DFT results

Formula	Symmetry	System	Theory	Remark	Result
trigonal potassium hexafluoroplatinate(IV)	P-3m1	oxygen substitutional on fluorine, 5.56% O	DFT (PBEsol)	-	net spin magnetisation per cell 1 μB; maximum local spin moment 0.382 μB
trigonal ScLiS2	P3m1	arsenic substitutional on sulfur (site 6 of 6), 1 in 18	AM05	-	net spin magnetisation per cell 1 μB; maximum local spin moment 0.623 μB
monoclinic H2CoO2	C2/m	neutral vacant hydrogen site, 30-atom cell	rVV10	-	net spin magnetisation per cell 3 μB; maximum local spin moment 2.594 μB
tetragonal PbTiO3	P4mm	P substituting for O (next to 2 Ti), under +2% of biaxial strain in the (001) plane, 4.17% P	DFT (PBEsol)	-	net spin magnetisation per cell 1 μB; maximum local spin moment 0.259 μB
cadmium thiogallate (CdGa2S4)	-	antimony substitutional on cadmium, 1 in 5	DFT (PBE)	-	net spin magnetisation per cell 1 μB; maximum local spin moment 0.510 μB
tetragonal Ti2CaSrO6	I-42m	neutral vacant oxygen site (site 2 of 2), 40-atom cell	TPSS	doubtful: the moment doesn't fit the electron count, so bands are partly filled on this k-mesh	net spin magnetisation per cell 0.582 μB; maximum local spin moment 0.088 μB
trigonal Ga4P3As	P3m1	germanium substitutional on arsenic, 1 in 4	WC	doubtful: the moment doesn't fit the electron count, so bands are partly filled on this k-mesh	net spin magnetisation per cell 0.553 μB; maximum local spin moment 0.054 μB
antimony tritelluride	-	neutral antisite tellurium on the antimony sublattice in a sheet, 35-atom cell	LAK	doubtful	net spin magnetisation per cell 0.500 μB; maximum local spin moment 0.083 μB
Ag2AlGaTe4	I-4	Co substituting for Al, 1 in 4	PBE0	-	net spin magnetisation per cell 2 μB; maximum local spin moment 2.263 μB
CoMgCr4O8	F-43m	N substituting for O (next to 1 Co and 3 Cr), 6.25% N	DFT (PBEsol)	not the ground state; doubtful: the cell isn't fully relaxed	net spin magnetisation per cell 23 μB; maximum local spin moment 2.335 μB
3R-indium zinc sulfide	-	antimony substitutional on sulfur (next to 3 In), 25% Sb	rev-vdW-DF2	doubtful	net spin magnetisation per cell 0.186 μB; maximum local spin moment 0.067 μB
trigonal AlGa4InSb6	P3m1	neutral vacant gallium site (site 1 of 4), 36-atom cell	DFT (PBE)	doubtful	net spin magnetisation per cell 0.939 μB